Relaxed structures from a DFT study of Rh on Si's site at the perfect screw dislocation in Si (Fd-3m)

They can include metastable forms and reference structures, such as a clean host or a free molecule. Learned potentials proposed many of the starting structures, and made any amorphous part.

The defect in the dipole's cell (RhSi575), relaxed in r2SCAN:
576
Lattice="20.3435 -18.8596 1.9249 19.8426 18.8596 -1.9245 0 0 15.3992" pbc="T T T"
Si 28.89 9.811 -0.947
Si 13.273 8.981 -0.695
Si 26.659 9.061 -0.72
Si 13.274 6.622 -0.631
Si 15.496 9.78 -0.554
Si 24.408 13.005 -0.569
Si 17.762 5.878 -0.463
Si 24.442 5.919 -0.526
Si 19.97 9.039 -0.492
Si 22.193 9.84 -0.531
Si 15.488 12.138 -0.516
Si 22.184 12.2 -0.478
Si 19.981 6.681 -0.45
Si 17.709 12.935 -0.44
Si 17.792 3.522 -0.323
Si 17.679 15.291 -0.298
Si 19.895 16.102 -0.282
Si 13.57 -0.452 0.045
Si 15.734 0.365 -0.032
Si 39.044 0.377 0.028
Si 19.846 18.455 -0.031
Si 5.595 0.438 0.083
Si 28.807 0.486 0.301
Si 13.503 -2.811 0.357
Si 5.487 2.784 0.359
Si 34.525 3.463 0.405
Si 26.833 -2.739 0.479
Si 32.31 2.633 0.53
Si 11.317 -3.702 0.644
Si 7.717 3.511 0.605
Si 11.305 -6.022 0.721
Si 7.71 5.886 0.697
Si 29.128 -6.706 0.8
Si 30.019 6.66 0.86
Si 30.021 9.021 0.929
Si 9.053 -6.689 1.048
Si 9.924 6.658 1.041
Si 9.922 9.022 0.955
Si 31.326 -5.907 1.149
Si 27.778 5.964 1.19
Si 12.148 9.789 1.186
Si 25.546 9.843 1.247
Si 12.203 2.68 1.344
Si 27.781 3.632 1.279
Si 14.405 5.852 1.339
Si 25.542 12.209 1.307
Si 31.111 -3.561 1.37
Si 6.759 -2.667 1.382
Si 16.629 6.649 1.436
Si 23.327 6.7 1.409
Si 16.619 9.007 1.387
Si 23.318 9.06 1.377
Si 18.841 9.807 1.432
Si 14.359 12.927 1.393
Si 4.54 -3.49 1.507
Si 25.581 2.775 1.533
Si 14.423 3.492 1.488
Si 21.106 5.9 1.482
Si 18.829 12.164 1.478
Si 21.049 12.966 1.469
Si 33.409 -2.827 1.601
Si 10.284 -0.55 1.602
Si 18.919 2.735 1.635
Si 21.132 3.542 1.615
Si 21.018 15.321 1.613
Si 25.522 0.416 1.847
Si 33.422 -0.477 1.867
Si 23.353 -0.391 1.911
Si 35.661 0.341 1.941
Si 2.194 0.414 1.914
Si 12.403 0.355 1.879
Si 18.992 0.383 1.901
Si 16.784 -0.43 1.95
Si 6.675 -0.341 2.03
Si 19.153 -16.129 2.193
Si 21.364 -15.313 2.208
Si 21.293 -3.541 2.198
Si 16.834 -2.785 2.181
Si 23.511 -2.736 2.237
Si 21.346 -12.956 2.335
Si 19.09 -6.701 2.333
Si 21.309 -5.896 2.338
Si 14.62 -3.589 2.287
Si 35.648 2.693 2.283
Si 4.363 3.577 2.285
Si 16.881 -12.224 2.38
Si 23.563 -12.154 2.405
Si 16.875 -9.864 2.427
Si 23.563 -9.796 2.432
Si 19.097 -9.059 2.38
Si 14.63 -5.945 2.419
Si 28.136 -3.53 2.396
Si 14.658 -13.032 2.475
Si 25.781 -6.64 2.482
Si 10.152 -2.774 2.511
Si 12.413 -9.094 2.628
Si 25.781 -8.992 2.562
Si 12.415 -6.745 2.632
Si 28.008 -5.873 2.649
Si 31.167 3.463 2.577
Si 8.813 2.869 2.651
Si 31.153 5.832 2.709
Si 28.892 0.407 2.856
Si 8.709 0.562 2.93
Si 28.893 9.823 2.907
Si 7.932 -5.87 3.039
Si 11.057 5.854 3.033
Si 32.479 -6.713 3.091
Si 28.947 2.761 3.105
Si 26.665 9.061 3.149
Si 7.943 -3.5 3.157
Rh 30.1 -2.529 3.164
Si 11.06 3.487 3.177
Si 13.279 6.647 3.223
Si 26.671 6.7 3.164
Si 13.268 9.012 3.152
Si 24.446 5.92 3.329
Si 15.496 9.791 3.295
Si 22.19 9.834 3.315
Si 15.483 12.149 3.327
Si 24.404 12.995 3.269
Si 17.755 5.87 3.383
Si 19.976 6.675 3.395
Si 19.967 9.033 3.354
Si 22.182 12.193 3.367
Si 17.705 12.943 3.41
Si 34.663 -3.574 3.467
Si 3.386 -2.721 3.488
Si 15.564 2.701 3.468
Si 17.781 3.513 3.521
Si 24.469 3.563 3.456
Si 17.673 15.301 3.547
Si 36.889 -2.785 3.561
Si 22.255 2.76 3.559
Si 19.89 16.106 3.57
Si 26.802 -0.373 3.705
Si 3.24 -0.379 3.828
Si 36.865 -0.43 3.805
Si 15.605 0.357 3.825
Si 22.305 0.408 3.824
Si 39.075 0.382 3.847
Si 19.829 18.457 3.841
Si 13.38 -0.459 3.926
Si 20.111 -0.404 3.852
Si 5.405 0.437 3.901
Si 32.514 0.397 3.926
Si 22.496 -16.094 4.106
Si 17.958 -3.569 4.119
Si 20.173 -2.758 4.093
Si 18.024 -15.353 4.15
Si 24.725 -3.492 4.193
Si 13.488 -2.804 4.205
Si 5.475 2.797 4.21
Si 18.006 -12.993 4.284
Si 24.693 -12.926 4.332
Si 20.227 -12.183 4.269
Si 20.224 -9.823 4.306
Si 22.446 -9.017 4.343
Si 15.755 -6.727 4.331
Si 22.447 -6.656 4.285
Si 17.974 -5.925 4.252
Si 27.003 -2.7 4.263
Si 34.535 3.503 4.271
Si 13.54 -12.249 4.446
Si 15.757 -9.086 4.367
Si 24.672 -5.852 4.371
Si 30.469 -0.559 4.389
Si 32.317 2.711 4.429
Si 26.915 -12.137 4.499
Si 13.538 -9.894 4.506
Si 26.92 -9.778 4.505
Si 11.256 -3.528 4.458
Si 7.659 3.691 4.49
Si 29.157 -6.636 4.643
Si 11.264 -5.903 4.556
Si 7.673 6.012 4.56
Si 29.147 -9.004 4.743
Si 30.024 6.642 4.699
Si 9.928 9.049 4.796
Si 30.02 9.007 4.771
Si 9.048 -6.672 4.906
Si 31.371 -5.832 4.943
Si 31.333 -3.45 4.937
Si 9.923 6.686 4.881
Si 27.815 5.857 5.036
Si 12.144 9.841 5.03
Si 27.837 3.474 5.131
Si 25.532 9.864 5.091
Si 6.767 -2.697 5.201
Si 12.213 2.65 5.22
Si 14.405 5.838 5.183
Si 16.62 9.005 5.232
Si 23.312 9.061 5.226
Si 25.528 12.22 5.158
Si 14.367 12.938 5.246
Si 4.545 -3.506 5.343
Si 14.431 3.474 5.34
Si 21.099 5.903 5.329
Si 16.628 6.644 5.284
Si 23.319 6.702 5.256
Si 18.844 9.806 5.279
Si 18.834 12.165 5.322
Si 21.056 12.969 5.316
Si 33.566 -2.78 5.407
Si 25.6 2.767 5.377
Si 8.689 0.534 5.451
Si 18.91 2.736 5.478
Si 21.124 3.546 5.458
Si 21.029 15.327 5.457
Si 6.571 -0.372 5.734
Si 23.487 -0.38 5.748
Si 33.688 -0.427 5.745
Si 18.972 0.383 5.723
Si 25.718 0.421 5.65
Si 16.781 -0.434 5.751
Si 2.193 0.413 5.811
Si 35.847 0.379 5.797
Si 12.299 0.324 5.873
Si 19.166 -16.125 6.035
Si 21.325 -3.529 6.037
Si 16.826 -2.785 6.018
Si 21.378 -15.315 6.052
Si 14.615 -3.595 6.13
Si 23.557 -2.726 6.067
Si 35.688 2.716 6.127
Si 4.359 3.574 6.14
Si 21.357 -12.957 6.182
Si 16.891 -12.205 6.233
Si 19.105 -9.046 6.231
Si 19.1 -6.689 6.185
Si 21.321 -5.885 6.188
Si 14.672 -13.004 6.337
Si 23.576 -12.151 6.254
Si 16.884 -9.849 6.278
Si 23.573 -9.793 6.281
Si 25.802 -6.641 6.336
Si 14.63 -5.95 6.259
Si 12.407 -9.093 6.449
Si 25.799 -9.005 6.409
Si 12.407 -6.735 6.433
Si 28.057 -3.478 6.371
Si 8.822 2.758 6.356
Si 28.026 -5.847 6.514
Si 10.159 -2.884 6.504
Si 31.134 3.486 6.468
Si 31.141 5.853 6.572
Si 28.891 9.81 6.749
Si 10.265 -0.577 6.778
Si 30.404 -0.538 6.825
Si 32.472 -6.643 6.935
Si 7.914 -5.865 6.897
Si 30.299 -2.857 6.94
Si 11.041 5.855 6.87
Si 7.91 -3.499 7.036
Si 11.029 3.485 6.996
Si 26.661 6.71 6.96
Si 13.27 8.997 6.977
Si 26.658 9.062 6.968
Si 28.923 2.759 7.104
Si 13.273 6.634 7.054
Si 15.496 9.783 7.14
Si 24.406 13.004 7.13
Si 17.761 5.879 7.234
Si 24.444 5.916 7.167
Si 19.981 6.681 7.247
Si 19.969 9.04 7.206
Si 22.192 9.84 7.167
Si 15.49 12.141 7.173
Si 22.182 12.2 7.221
Si 34.696 -3.57 7.316
Si 3.406 -2.724 7.329
Si 15.581 2.708 7.325
Si 24.463 3.559 7.293
Si 17.712 12.936 7.257
Si 36.91 -2.777 7.425
Si 22.248 2.76 7.395
Si 17.792 3.523 7.374
Si 17.692 15.291 7.399
Si 19.905 16.102 7.419
Si 32.444 0.346 7.644
Si 22.299 0.405 7.622
Si 13.569 -0.452 7.743
Si 3.369 -0.379 7.685
Si 20.089 -0.404 7.674
Si 26.684 -0.373 7.708
Si 36.883 -0.428 7.708
Si 15.734 0.365 7.665
Si 39.069 0.388 7.725
Si 19.854 18.454 7.671
Si 5.594 0.439 7.781
Si 20.172 -2.756 7.926
Si 22.49 -16.092 7.966
Si 18.052 -15.331 7.996
Si 17.955 -3.562 7.959
Si 18.022 -12.978 8.131
Si 20.239 -12.175 8.115
Si 22.446 -6.659 8.135
Si 17.968 -5.919 8.099
Si 24.661 -3.5 8.069
Si 13.502 -2.812 8.054
Si 28.784 0.557 8.061
Si 5.487 2.784 8.057
Si 34.539 3.484 8.11
Si 24.693 -12.928 8.191
Si 20.229 -9.819 8.154
Si 15.754 -9.079 8.218
Si 22.45 -9.016 8.191
Si 15.748 -6.722 8.181
Si 24.668 -5.859 8.221
Si 26.884 -2.7 8.201
Si 32.324 2.667 8.249
Si 13.531 -12.227 8.3
Si 11.316 -3.703 8.341
Si 7.718 3.509 8.303
Si 26.907 -12.125 8.396
Si 13.526 -9.863 8.355
Si 26.912 -9.774 8.382
Si 11.304 -6.023 8.419
Si 7.711 5.884 8.394
Si 29.149 -6.659 8.51
Si 29.146 -9.024 8.599
Si 30.018 6.672 8.56
Si 30.022 9.03 8.629
Si 9.052 -6.69 8.746
Si 9.925 6.655 8.737
Si 9.924 9.018 8.651
Si 31.364 -5.892 8.866
Si 27.765 6.007 8.883
Si 12.159 9.762 8.877
Si 25.547 9.841 8.943
Si 31.361 -3.526 8.982
Si 12.203 2.68 9.04
Si 27.757 3.69 8.965
Si 14.403 5.857 9.029
Si 25.542 12.207 9.004
Si 6.754 -2.668 9.082
Si 16.628 6.65 9.133
Si 23.328 6.699 9.104
Si 16.616 9.009 9.085
Si 23.318 9.059 9.074
Si 18.84 9.807 9.131
Si 14.375 12.912 9.095
Si 4.534 -3.492 9.208
Si 25.573 2.792 9.231
Si 14.422 3.495 9.181
Si 21.106 5.9 9.178
Si 18.826 12.164 9.179
Si 21.046 12.964 9.17
Si 33.587 -2.799 9.258
Si 10.284 -0.55 9.301
Si 18.919 2.736 9.331
Si 21.133 3.542 9.309
Si 21.011 15.319 9.322
Si 25.505 0.432 9.537
Si 33.507 -0.454 9.568
Si 16.784 -0.429 9.647
Si 23.34 -0.382 9.608
Si 2.199 0.412 9.615
Si 12.403 0.355 9.577
Si 18.992 0.384 9.595
Si 35.721 0.362 9.642
Si 6.671 -0.342 9.73
Si 19.164 -16.119 9.892
Si 21.374 -15.306 9.907
Si 21.282 -3.538 9.89
Si 16.835 -2.783 9.873
Si 23.491 -2.726 9.927
Si 21.353 -12.95 10.034
Si 19.091 -6.697 10.031
Si 21.309 -5.893 10.035
Si 14.621 -3.587 9.983
Si 35.665 2.707 9.984
Si 4.362 3.572 9.984
Si 16.889 -12.214 10.08
Si 23.57 -12.147 10.105
Si 16.879 -9.857 10.126
Si 23.569 -9.788 10.132
Si 19.1 -9.054 10.078
Si 14.631 -5.943 10.117
Si 14.667 -13.016 10.177
Si 25.793 -6.625 10.192
Si 28.044 -3.491 10.247
Si 10.151 -2.775 10.21
Si 12.414 -9.089 10.328
Si 25.788 -8.981 10.264
Si 12.416 -6.741 10.331
Si 8.812 2.865 10.35
Si 31.16 3.488 10.283
Si 28.029 -5.859 10.376
Si 31.154 5.851 10.412
Si 8.707 0.56 10.629
Si 28.794 0.574 10.551
Si 28.892 9.827 10.608
Si 7.932 -5.871 10.738
Si 11.058 5.847 10.73
Si 32.506 -6.751 10.786
Si 28.909 2.878 10.811
Si 7.942 -3.501 10.856
Si 30.246 -2.769 10.914
Si 11.06 3.482 10.875
Si 13.281 6.635 10.921
Si 26.664 6.714 10.869
Si 13.273 8.995 10.854
Si 26.662 9.071 10.852
Si 24.441 5.927 11.031
Si 15.496 9.784 10.999
Si 22.19 9.832 11.014
Si 15.482 12.142 11.039
Si 24.405 12.991 10.97
Si 17.755 5.871 11.081
Si 19.977 6.674 11.094
Si 19.966 9.032 11.054
Si 22.182 12.191 11.067
Si 17.702 12.94 11.116
Si 34.707 -3.593 11.173
Si 3.382 -2.725 11.193
Si 15.563 2.705 11.166
Si 17.782 3.513 11.22
Si 24.461 3.571 11.157
Si 36.917 -2.788 11.269
Si 22.249 2.766 11.259
Si 17.657 15.296 11.274
Si 19.878 16.101 11.284
Si 26.759 -0.339 11.417
Si 3.238 -0.383 11.532
Si 36.884 -0.434 11.513
Si 15.606 0.36 11.523
Si 22.295 0.415 11.524
Si 13.381 -0.457 11.625
Si 20.104 -0.401 11.55
Si 5.403 0.431 11.603
Si 32.501 0.355 11.593
Si 39.087 0.381 11.553
Si 19.825 18.453 11.551
Si 22.497 -16.096 11.806
Si 17.948 -3.568 11.815
Si 20.158 -2.755 11.786
Si 30.38 -0.554 11.85
Si 18.037 -15.344 11.851
Si 17.972 -5.924 11.95
Si 24.631 -3.489 11.911
Si 13.491 -2.802 11.903
Si 5.471 2.791 11.91
Si 18.012 -12.987 11.984
Si 24.689 -12.934 12.031
Si 20.231 -12.18 11.969
Si 20.223 -9.822 12.005
Si 22.444 -9.019 12.042
Si 15.755 -6.725 12.03
Si 22.437 -6.659 11.984
Si 26.847 -2.671 12.021
Si 34.523 3.486 11.968
Si 13.542 -12.24 12.147
Si 15.758 -9.082 12.067
Si 24.658 -5.852 12.073
Si 32.301 2.679 12.115
Si 26.91 -12.152 12.198
Si 13.54 -9.887 12.207
Si 26.91 -9.797 12.204
Si 11.258 -3.526 12.156
Si 7.656 3.681 12.19
Si 11.265 -5.901 12.256
Si 7.668 6 12.26
Si 29.138 -9.046 12.447
Si 29.142 -6.688 12.364
Si 30.021 6.651 12.403
Si 9.927 9.017 12.501
Si 30.019 9.014 12.473
Si 9.048 -6.669 12.606
Si 9.92 6.662 12.582
Si 31.393 -6.025 12.692
Si 27.806 5.881 12.75
Si 31.397 -3.709 12.774
Si 12.151 9.776 12.753
Si 25.532 9.863 12.799
Si 6.768 -2.7 12.901
Si 12.213 2.649 12.921
Si 27.819 3.507 12.856
Si 14.405 5.838 12.888
Si 16.62 9.002 12.936
Si 23.311 9.062 12.927
Si 25.529 12.219 12.862
Si 4.546 -3.509 13.045
Si 14.432 3.473 13.042
Si 21.098 5.905 13.03
Si 16.629 6.642 12.986
Si 23.317 6.704 12.96
Si 18.844 9.804 12.981
Si 18.834 12.163 13.027
Si 14.356 12.919 12.96
Si 21.056 12.967 13.017
Si 33.577 -2.82 13.1
Si 25.586 2.78 13.085
Si 8.689 0.531 13.151
Si 18.909 2.737 13.179
Si 21.122 3.548 13.161
Si 21.029 15.325 13.162
Si 33.656 -0.462 13.425
Si 6.571 -0.375 13.435
Si 18.971 0.384 13.425
Si 25.694 0.435 13.37
Si 16.779 -0.431 13.452
Si 23.465 -0.375 13.454
Si 2.19 0.407 13.517
Si 35.822 0.354 13.491
Si 12.3 0.324 13.573
Si 19.168 -16.127 13.737
Si 21.279 -3.532 13.742
Si 16.826 -2.783 13.72
Si 21.378 -15.318 13.753
Si 14.615 -3.593 13.831
Si 23.49 -2.721 13.781
Si 35.676 2.696 13.823
Si 4.354 3.567 13.841
Si 21.354 -12.961 13.883
Si 16.885 -12.214 13.933
Si 19.099 -9.053 13.931
Si 19.09 -6.695 13.884
Si 21.308 -5.889 13.887
Si 14.663 -13.016 14.035
Si 23.572 -12.159 13.954
Si 16.878 -9.856 13.978
Si 23.564 -9.803 13.98
Si 25.781 -6.66 14.032
Si 14.63 -5.948 13.96
Si 27.994 -3.505 14.042
Si 25.789 -9.022 14.107
Si 12.407 -6.732 14.134
Si 8.821 2.755 14.058
Si 12.407 -9.09 14.151
Si 28.002 -5.875 14.214
Si 10.162 -2.884 14.204
Si 31.127 3.472 14.156
Si 31.136 5.843 14.267
Si 30.365 -0.623 14.362
Si 10.266 -0.578 14.479
Si 7.915 -5.865 14.598
Si 30.235 -2.935 14.62
Si 11.041 5.849 14.576
Si 32.483 -6.732 14.685
Si 7.913 -3.499 14.736
Si 11.029 3.48 14.699
Si 26.662 6.708 14.681
Si 28.926 2.723 14.795
Si 3.406 -2.725 15.031
Si 15.581 2.708 15.028
Si 24.46 3.563 15.005
Si 34.618 -3.589 15.068
Si 36.854 -2.791 15.148
Si 22.245 2.762 15.101
Si 32.383 0.302 15.295
Si 22.295 0.408 15.333
Si 3.37 -0.38 15.388
Si 20.086 -0.404 15.379
Si 26.677 -0.397 15.407
Si 36.849 -0.44 15.415
Si 20.16 -2.756 15.64
Si 22.486 -16.098 15.668
Si 18.041 -15.344 15.694
Si 17.946 -3.563 15.666
Si 24.619 -3.519 15.748
Si 18.013 -12.989 15.831
Si 20.23 -12.184 15.815
Si 22.431 -6.67 15.832
Si 17.965 -5.921 15.801
Si 24.686 -12.938 15.891
Si 20.221 -9.828 15.854
Si 15.751 -9.084 15.918
Si 22.44 -9.027 15.89
Si 15.746 -6.725 15.882
Si 24.649 -5.874 15.915
Si 13.526 -12.235 15.999
Si 26.899 -12.14 16.096
Si 13.523 -9.869 16.055
Si 26.9 -9.793 16.08
Si 29.133 -9.059 16.295
